Calculated properties

Y2GaAlO6 (yttrium gallium aluminum oxide) (space group P-6m2, hexagonal)
functional: RPBE
computed bandgap energy: 3.13 eV

Co-Ag compound CoAg (space group P-6m2, hexagonal), ε_[11-20] = -3.6%, uniaxial
functional: DFT-r2SCAN
computed bandgap energy: 0.00 eV

HfMoS2Te2 (space group P3m1)
functional: DFT-HSE06
computed bandgap energy: 0.00 eV

InAsN2 (space group P-4m2)
functional: DFT-PBE
computed bandgap energy: 0.00 eV